Simulation summary

Compound & Case & Theory & Remark & Result \\
\hline
N/Ti-terminated TiN(100) with adsorbed Ti(NH2)(HI)I3 & - & optB88-vdW//rev-vdW-DF2 & the same calculation in rev-vdW-DF2 missed its lab check; a pose with a barely broken bond is lower; some starts fell apart, so it may be short-lived & formation energy (against Ti(s), HI(g), NH3(g) and H2(g)) -7.40 eV \\
NH2 adsorbed on Mo(110) already carrying 12.5 NH adsorbates per square nanometre & simulation cell of 1.12 nm² in the surface plane & rev-vdW-DF2 & this method missed its lab check on clean surfaces & formation energy (against NH3(g) and H2(g)) -0.62 eV; change in adsorption energy from the clean surface (positive if weaker) 0.62 eV \\
interstitial H near the interface of amorphous Al2O3 on β-Ga2O3(-201) & 0.0 Å into the β-Ga2O3 from interface 2, bonded to 1 O at charge +1, bonded to 1 Ga at charge -1, Fermi level at the VBM of β-Ga2O3, against H2 molecules & r2SCAN meta-GGA & one site in one model; the H stays a proton, with its electrons on the stack's own atoms; not checked against measurements & formation energy (charge 0) 1.58 eV \\
Ir(211) with adsorbed CC(O)O & - & RPBE//rev-vdW-DF2 & the same calculation in rev-vdW-DF2 missed its lab check & formation energy (against CH4(g), H2O(g) and H2(g)) 3.83 eV \\
Ru(0001) with adsorbed AlHF & - & optB88-vdW//rev-vdW-DF2 & the same calculation in rev-vdW-DF2 missed its lab check & formation energy (against Al(s) and HF(g)) -3.49 eV \\
interstitial F in amorphous InGaZnO4 of low density (4.75 g/cm³) & at a site where it rests at charge -1 as a fluoride ion, with F bonded to Ga at 2.05 Å, In at 2.24 Å, In at 2.31 Å, Fermi level at the conduction band minimum, against ½F2 & HSE06 (relaxed in HSE06) & a learned potential made the glass; not checked against measurements; one site in one model & formation energy (charge -1) -3.29 eV \\
CH3CH2C/TiSi2(021) adsorption system (C49 phase, Si outermost layer, axes ordered a < c < b) & - & optB88-vdW//rev-vdW-DF2 & the same calculation in rev-vdW-DF2 missed its lab check & formation energy (against CH4(g) and H2(g)) 1.90 eV \\
interstitial H in the Si4O5N2/Si(001) interface region & 1.9 Å into the amorphous Si4O5N2 from interface 2, bonded to 1 N at charge +1, bonded to 1 Si at charge -1, Fermi level at the VBM of Si, against H2 molecules & r2SCAN meta-GGA & one site in one model; not checked against measurements & formation energy (charge +1) 0.05 eV; formation energy (charge 0) 1.12 eV \\
CH3N surface species on a TaSi2(10-12) slab with silicon termination & - & optB88-vdW//rev-vdW-DF2 & the same calculation in rev-vdW-DF2 missed its lab check & formation energy (against CH4(g), NH3(g) and H2(g)) -0.36 eV \\
CH3C(CH2)C(CH2)CH2 on CsCl-type RuSi(110) terminated by both Ru and Si & - & RPBE//rev-vdW-DF2 & the same calculation in rev-vdW-DF2 missed its lab check & formation energy (against CH4(g) and H2(g)) 7.44 eV \\
Ti(CH3C(CH3)O) adsorbed on Al-terminated γ-TiAl(110) & - & r2SCAN+rVV10//rev-vdW-DF2 & the same calculation in rev-vdW-DF2 missed its lab check; the energy of spin polarization is rev-vdW-DF2's; the slab's lower magnetic state isn't used & formation energy (against Ti(s), CH4(g), H2O(g) and H2(g)) 1.30 eV \\
CH3CO adsorbed on Ni-terminated δ-Ni2Si(100) (axes b < a < c) & - & rev-vdW-DF2 & this method missed its lab check & formation energy (against CH4(g), H2O(g) and H2(g)) 1.64 eV \\
Al/Ni-terminated NiAl(110) with adsorbed NCH2CH2N & - & rev-vdW-DF2 & this method missed its lab check & formation energy (against NH3(g), CH4(g) and H2(g)) 1.84 eV \\
atomic O on CO-precovered Rh(111) (5.7 CO/nm²) & simulation cell of 1.57 nm² in the surface plane & optB88-vdW//rev-vdW-DF2 & the same calculation in rev-vdW-DF2 missed its lab check on clean surfaces & formation energy (against H2O(g) and H2(g)) 0.35 eV \\
C2H5 adsorbed on N-terminated ε-TaN(10-11) & - & rev-vdW-DF2 & this method missed its lab check & formation energy (against CH4(g) and H2(g)) 0.11 eV \\
interstitial Cl in amorphous In-Ga-Zn oxide (In:Ga:Zn = 10:1:1) & at a site where it rests at charge -1 as a chloride ion, with Cl bonded to In at 2.59 Å, In at 2.82 Å, In at 2.86 Å, In at 2.91 Å, Fermi level at the conduction band minimum, against ½Cl2 & r2SCAN meta-GGA & a learned potential made the glass; not checked against measurements; one site in one model & formation energy (charge -1) 0.28 eV \\
C2H5 adspecies on the Si-terminated (011) surface of PtSi (cell axes b < a < c) & - & rev-vdW-DF2 & this method missed its lab check & formation energy (against CH4(g) and H2(g)) 0.05 eV \\
Ni/Si-terminated NiSi(111) with adsorbed CH3CHNHCH3 & - & optB88-vdW//rev-vdW-DF2 & the same calculation in rev-vdW-DF2 missed its lab check & formation energy (against CH4(g), NH3(g) and H2(g)) 1.09 eV \\
O-vacancy defect near the interface of an amorphous Al2O3 film on amorphous InGa3Zn2O8 & at a depth of 6.5 Å in amorphous InGa3Zn2O8 from interface 2, with 1 Ga, 2 In and 1 Zn nearest neighbors, E_F = E_VBM of a-InGa3Zn2O8, relative to molecular O2 & HISS & one site in one model; a nearby site is lower; a lower state of another sort isn't counted; not converged with the cell's size; a lower structure may be missing; not checked against measurements & formation energy (charge +2) -2.18 eV \\
CuO(cod) adsorbed on Cu(111) & cod: 1,5-cyclooctadiene & optB88-vdW//rev-vdW-DF2 & the same calculation in rev-vdW-DF2 missed its lab check & formation energy (against Cu(s), CH4(g), H2O(g) and H2(g)) 7.72 eV \\
CHCHC surface species on a NiSi2(111) slab with silicon termination & - & r2SCAN+rVV10//rev-vdW-DF2 & the same calculation in rev-vdW-DF2 missed its lab check & formation energy (against CH4(g) and H2(g)) 4.54 eV \\
CH3N surface species on a NbSi2(10-12) slab with silicon termination & - & optB88-vdW//rev-vdW-DF2 & the same calculation in rev-vdW-DF2 missed its lab check & formation energy (against CH4(g), NH3(g) and H2(g)) -0.24 eV \\
HfNBr2 adsorbed on Hf/N-terminated HfN(100) & - & RPBE//rev-vdW-DF2 & the same calculation in rev-vdW-DF2 missed its lab check; the program warned about an electronic state & formation energy (against Hf(s), HBr(g), NH3(g) and H2(g)) -4.38 eV \\
substitutional nitrogen impurity (N_O) in an amorphous oxide of In and Zn in the atomic ratio 1:2 & on a fourfold O site with Zn (1.96, 2.03 Å) and In (2.06, 2.46 Å) neighbors in the pristine host, Fermi energy at the conduction band edge, with respect to ½N2 and ½O2 & HSE06 hybrid DFT & a learned potential made the glass; not checked against measurements, and a related check on crystals missed; a single hole may be bound too weakly; one site in one model & formation energy (charge 0) 4.56 eV \\